Calculated properties

Task: estimate the transition-state theory on ωB97M-V//r2SCAN+rVV10 result for the reaction OH* + BuPO3H2 → O2P(OH)Bu* + H2O (BuPO3H2 = butylphosphonic acid) on amorphous SiO2 film surface with an areal OH density of 4.1/nm² (1.45 nm² cell, gas at 10 Pa) (remark: not checked against measurements; one patch of a glass that a learned potential made; the slab has a lower form).
Answer: E_A (Arrhenius) for volatile product desorption at 250 °C 0.30 eV and log10 k_des (k_des in s⁻¹) for the gaseous product at 250 °C 12.7

Q: What does transition-state theory on ωB97M-V//r2SCAN+rVV10 give for the reaction Mo(MeCp)(CO)2(NO) → Mo(MeCp)(CO)(NO)* + CO (Mo(MeCp)(CO)2(NO) = dicarbonyl(methylcyclopentadienyl)(nitrosyl)molybdenum) on amorphous Si3N4 surface with 4.3 NH2 nm⁻² and 4.3 NH nm⁻² (1.16 nm² cell, gas at 10 Pa) (remark: not checked against measurements; its edge-sharing tetrahedra may be unusually reactive; one patch of a glass that a learned potential made; the slab has a lower form)?
A: The E_A (Arrhenius) for volatile product desorption at 250 °C is 0.11 eV and the log10 k_des (k_des in s⁻¹) for the gaseous product at 250 °C is 12.7.

Q: What does transition-state theory on ωB97M-V//r2SCAN+rVV10 give for the reaction O-H* + SiMe3(NHSiMe3) → O-SiMe3* + SiMe3(NH2) (SiMe3(NHSiMe3) = hexamethyldisilazane) on amorphous HfO2 film surface with an areal OH density of 6.7/nm² (1.19 nm² cell, gas at 10 Pa) (remark: not checked against measurements; one patch of a glass that a learned potential made)?
A: The E_A (Arrhenius) for volatile product desorption at 250 °C is 0.91 eV and the log10 k_des (k_des in s⁻¹) for the gaseous product at 250 °C is 10.2.